Calculated properties

gas-phase dissociative ionization of the W(CO)5–pyridine complex to W(CO)5⁺, free neutral pyridine and 2 electrons, py: pyridine | B2GP-PLYP-D3(BJ)//ωB97X-D3(BJ) (remark: not checked against measurements) | thermochemical reaction threshold ΔE(0 K): 10.24 eV
gas-phase dissociative electron attachment e⁻ + Rh(Me-amd) → Rh + Me-amd⁻, Me-amd: N,N'-dimethylacetamidinato | CCSD(T)//ωB97X-D3(BJ) (remark: not checked against measurements; a ground state's spin is unsure; spin-contaminated; an atom's spin-orbit lowering may be too small) | thermochemical reaction threshold ΔE(0 K): 1.28 eV
the gas-phase dissociative ionization e⁻ + CrO2(NMe2)2 → CrO2(NMe2)⁺ + NMe2 + 2 e⁻ | ωB97M-V//ωB97X-D3(BJ) (remark: not checked against measurements; the double hybrid and the other functionals disagree; spin-contaminated) | thermochemical reaction threshold ΔE(0 K): 10.94 eV
the gas-phase dissociative electron attachment e⁻ + WF6(thf) → WF5(thf)⁻ + F, thf: tetrahydrofuran | PBE0-D3(BJ)//ωB97X-D3(BJ) (remark: not checked against measurements) | thermochemical reaction threshold ΔE(0 K): 2.27 eV
gas-phase dissociative electron attachment e⁻ + AsCl2(OiPr) → AsCl2⁻ + OiPr | CCSD(T)//ωB97X-D3(BJ) (remark: not checked against measurements; a ground state's spin is unsure) | thermochemical reaction threshold ΔE(0 K): 1.59 eV
gas-phase ion-pair formation e⁻ + Fe(cod) → Fe⁻ + cod⁺ + e⁻, cod: 1,5-cyclooctadiene | ωB97M-V//ωB97X-D3(BJ) (remark: not checked against measurements; spin-contaminated) | thermochemical reaction threshold ΔE(0 K): 9.08 eV
gas-phase dissociative ionization e⁻ + Sc(OEt)3 → Sc(OEt)2 + OEt⁺ (rearranged) + 2 e⁻ | B2GP-PLYP-D3(BJ)//ωB97X-D3(BJ) (remark: not checked against measurements) | thermochemical reaction threshold ΔE(0 K): 11.22 eV
gas-phase ion-pair formation e⁻ + Zr(OMe)4(PH3) → Zr(OMe)4⁻ + PH3⁺ + e⁻ | PBE0-D3(BJ)//ωB97X-D3(BJ) (remark: not checked against measurements) | thermochemical reaction threshold ΔE(0 K): 10.32 eV